| Crystal | Symmetry | System | Method | Remark | Result | measured |
|---|---|---|---|---|---|---|
| alpha-Ca | - | - | DFT (PBE) | - | bulk modulus 17 GPa | bulk modulus = 17.2 GPa |
| SrTiO3 | P4mm | - | PW91 | - | theoretical band gap 1.76 eV | SrTiO3 (perovskite, Pm-3m): band gap = 3.3 eV |
| Zn2SSe | R3m | neutral Zn vacancy (next to 1 S and 3 Se), 28-atom cell | r2SCAN meta-GGA | - | mean outward shift of the defect site's first shell of neighbours -0.128 Å; largest shift of a host atom 0.163 Å | - |
| InS (indium sulfide) | P6_3/mmc, No. 194 | sheet, thickness of 2 layers | HSE06@PBE | - | theoretical band gap 2.12 eV | bulk InS (β, orthorhombic, Pnnm): band gap = 2.07 eV (indirect) |
| B1 In1 P1 Sb1 | P3m1, No. 156 | - | WC | doubtful: it includes the strain energy of another functional's geometry | formation energy 0.14 eV/atom | - |
| GaAl2As3 | P3m1 | (11-20) surface, 10.0 Å film | DFT (PBE) | - | electron affinity 4.45 eV | - |
| HfO2 | P21212 | (010) surface, 5.1 Å film | MACE-MPA-0 (machine-learned potential) | - | surface energy 2.10 J/m2 | - |
| AlN | F-43m | - | AM05 | - | bulk modulus 201 GPa | AlN (wurtzite, P63mc): bulk modulus = 210 GPa (300 K) |
| demicheleite-(I) (BiSI) | Pnma | (010) surface, 6.2 Å film | PBE+D3 | doubtful: it includes the strain energy of another functional's geometry | surface energy 0.57 J/m2 | - |
| ordered Sn0.5Si0.5O2(010) | Cmmm, No. 65 | 6.4 Å thin film | DFT (PBEsol) | - | ionization potential 7.57 eV | - |
| Hf2TiC3 | I4/mmm | - | r2SCAN+rVV10 | - | formation energy -1.07 eV/atom | - |
| Pd | Fm-3m | - | WC | - | Drude plasma energy (mean over directions) 7.069 eV; resistivity times mean free path, ρλ (mean over directions) 4.290 10⁻¹⁶ Ω m² | plasma energy = 5.67 eV (from infrared Drude fit, optical) |